Computed values

[r²SCAN+rVV10 with HSE06 band edges] I-42d CdSnAs2(110) on P-4m2 InGaAs2(112) [zincblende (110)], fit 3 (remark: not checked against measurements): valence band offset Ev(film) − Ev(substrate) = 0.00 eV, conduction band offset Ec(film) − Ec(substrate) = -0.37 eV
[HSE06] CdSnP2(110)/CuInSe2(110) (remark: not checked against measurements): valence band offset Ev(film) − Ev(substrate) = -0.14 eV, conduction band offset Ec(film) − Ec(substrate) = 0.33 eV
[r²SCAN+rVV10 with HSE06 band edges] cubic GaN(100)/Lu2O3(100): valence band offset Ev(film) − Ev(substrate) = 1.62 eV, conduction band offset Ec(film) − Ec(substrate) = -1.09 eV
[r²SCAN+rVV10 with HSE06 band edges] AlGaAs2(100) [zincblende (110)]/orthorhombic perovskite BaTiO3(010): valence band offset Ev(film) − Ev(substrate) = 3.41 eV, conduction band offset Ec(film) − Ec(substrate) = 1.64 eV
[HSE06] InGaAs2(112) [zincblende (110)]/CuGaTe2(110), coincidence cell 2 (remark: not checked against measurements): valence band offset Ev(film) − Ev(substrate) = -0.25 eV, conduction band offset Ec(film) − Ec(substrate) = -0.88 eV
[r²SCAN+rVV10 with dielectric-dependent hybrid r²SCAN band edges] CdSiAs2(101)/AgGaSe2(101), coincidence cell 2 (remark: this method missed its lab check): valence band offset Ev(film) − Ev(substrate) = 0.86 eV, conduction band offset Ec(film) − Ec(substrate) = 0.80 eV
[r²SCAN+rVV10 with HSE06 band edges] I-42d ZnSnP2(110) on I-42d CuAlSe2(110) (remark: not checked against measurements): valence band offset Ev(film) − Ev(substrate) = 0.35 eV, conduction band offset Ec(film) − Ec(substrate) = -0.24 eV
[r²SCAN+rVV10 with HSE06 band edges] TiO2(112) (I41/amd)/Si(100): valence band offset Ev(film) − Ev(substrate) = -3.38 eV, conduction band offset Ec(film) − Ec(substrate) = -0.90 eV; vs experimental value: the interface of Si with TiO2 (amorphous): conduction band offset 0.1 eV (TiO2's edge is the higher, film); the interface of Si with TiO2 (anatase): valence band offset 1 eV (Si's edge is the higher, film, amorphous interfacial layer present, temperature-dependent leakage current)
[r²SCAN+rVV10 with HSE06 band edges] BAs(110)/rhombohedral BaTiO3(11-20): valence band offset Ev(film) − Ev(substrate) = 3.26 eV, conduction band offset Ec(film) − Ec(substrate) = 1.35 eV
[r²SCAN+rVV10 with dielectric-dependent hybrid r²SCAN band edges] AlAs(100)/MgGeP2(001), coincidence cell 2 (remark: not checked against measurements): valence band offset Ev(film) − Ev(substrate) = 0.09 eV, conduction band offset Ec(film) − Ec(substrate) = 0.06 eV
[r²SCAN+rVV10 with HSE06 band edges] GaSb(110)/CrSBr(001): valence band offset Ev(film) − Ev(substrate) = 1.45 eV, conduction band offset Ec(film) − Ec(substrate) = 0.33 eV
[r²SCAN+rVV10 with HSE06 band edges] MgF2(101)/InGaN2(110) [wurtzite (10-10)]: valence band offset Ev(film) − Ev(substrate) = -4.61 eV, conduction band offset Ec(film) − Ec(substrate) = 3.43 eV